Calculated properties

| Crystal | Symmetry | System | Method | Vertical distance above the unrelaxed step edge [Å] | Signed horizontal distance from the ideal, unrelaxed step edge (downhill positive) [Å] | Nearest H–Cu separation [Å] |
|---|---|---|---|---|---|---|
| copper (Cu) | #225 | adsorbed atomic H on the (111) surface, unreconstructed vicinal (557), A-type steps, 12.4 Å terraces, one H per 7.6 Å of step, H in an hcp site at the step, bound to 2 edge and 1 terrace Cu atoms | DFT-PBEsol | 0.91 | -0.70 | 1.72 |